Calculated properties

We ran RPBE on diffusion of Ni along the Σ11 (113)[1-10] symmetric tilt GB in fcc Rh (remark: the same calculation in r2SCAN missed its lab check) and found that its energy of substitutional Ni relative to the lowest-energy Ni configuration there is 0.00 eV, its energy of the Ni–vacancy complex on Rh sites above the most stable Ni configuration there is 1.42 eV and its energy difference between the Ni interstitial or interstitialcy and the most stable state of Ni there is 2.21 eV.